Computed values

Mn2Zr2CGe2 [I4/mmm], (100) surface, 7.6 Å film | MACE-MPA-0 (machine-learned potential) | surface energy 1.6 J m⁻²
RuFeP4 [P2/m], (110) surface, 7.3 Å film | r2SCAN+rVV10 | surface energy 1.9 J m⁻²